Calculated properties

| compound | space group | functional | formation energy [eV atom⁻¹] |
|---|---|---|---|
| BaGe2Te2F2 | R3m | r²SCAN+rVV10 | -1.71 |